trigonal Ta₂MoCo₈Ni [P3m1] | r2SCAN+rVV10 | DOS within ~0.4 eV of EF 1.074 states/eV per atom | spin polarization near EF -21.97 % | maximum atom-resolved spin moment 1.786 μ_B
tetragonal ZrTiIr₂Co₂Zn₂ [P4̄m2], Va_{Zn}[0] (site 2 of 2), cell size N_atoms = 32 | PBEsol | DOS within ~0.4 eV of EF 0.510 states/eV per atom
orthorhombic TlHgCl₃(001) slab [Pnma], 13.9 Å thick | PBEsol | ionization energy 6.3 eV
trigonal HfTaSe₃Te [P3m1] | r2SCAN | DOS within ~0.4 eV of EF 0.354 states/eV per atom